Simulation summary

Calculations on InGaAl2Se6 (space group R3) (+2.4% biaxial strain in the (0001) plane) with PET-OMat-S (machine-learned potential) yield a volume of 23 Å^3/atom. With DFT (PBE), we obtain for W2CO (space group Cc, No. 9) (at 2 GPa) a volume of 11 Å^3/atom. Calculations on InSc4YN6 (space group C2/m, No. 12) with rSCAN (remark: doubtful: it includes the strain energy of another functional's geometry) yield a formation enthalpy of -1.7 eV/atom. Measurements on PbSe (Fm-3m) find a bulk modulus of 54 GPa (cubic, from single-crystal elastic constants). With DFT (PBEsol), we obtain for rock-salt PbSe (space group Fm-3m) a bulk elastic modulus of 54 GPa.